Within DFT-r2SCAN, Ni9MgLa2 (R3m) is found to have a mean atoms-in-molecules (AIM) charge on La of 1.29 e, a mean atoms-in-molecules (AIM) charge on Mg of 1.54 e and a mean atoms-in-molecules (AIM) charge on Ni of -0.46 e.